DFT results

According to r2SCAN meta-GGA, RhTe₅ (space group Cmmm) (at 1.5 gigapascals) has a density of states N(E) averaged over approximately E_F ± 0.2 eV of 0.440 states/eV per atom.
At the HSE06 hybrid DFT level, Al₂InNAs₂ (space group Cm) (at 8 gigapascals) shows a density of states N(E) averaged over approximately E_F ± 0.2 eV of 0.019 states/eV per atom.